With AM05, we obtain for the (110) surface of alpha-Sn (Fd-3m) (11.8 Å film, hydrogen-capped) a theoretical smallest direct gap of 0.259 eV. Experiment gives bulk Sn (α (gray tin), Fd-3m) a band gap of 0.0 eV (zero-gap).